compound; space group; functional; energy of formation [eV/atom]
TlSmW2O8; C2/c; HSE06; -2.4
V16PSe15; Cm; r2SCAN; -1.0